## rhombohedral LAO, Pt substitutional on La
r2SCAN with HSE06 band edges results
remark: such peaks were too low in GaN
emission peak energy for radiative electron capture in charge state 0: 1.52 eV

## rhombohedral YOF (space group R-3m), Rh on Y's site
r2SCAN with HSE06 band edges results
remark: such peaks were too low in GaN
emission peak energy for radiative electron capture in charge state 0: 1.86 eV